Simulation summary

SrScSb (I4/mmm) | DFT (r2SCAN) | atomic volume: 30.4 Å^3/atom